Sn$_8$Ge$_4$PbSi$_3$ in P3m1 was studied in r²SCAN+rVV10 (remark: doubtful: it includes the strain energy of another functional's geometry), where its formation energy from the elements equals 0.19 eV atom⁻¹.